Q: What does PBEsol give for tetragonal manganese cobalt nitride (MnCoN<sub>2</sub>) (space group #122)?
A: The cell volume per atom is 9.3 A^3/atom.

Q: What does rVV10 give for orthorhombic lead tin sulfide (PbSnS<sub>2</sub>) (space group #38)?
A: The cell volume per atom is 26.1 A^3/atom.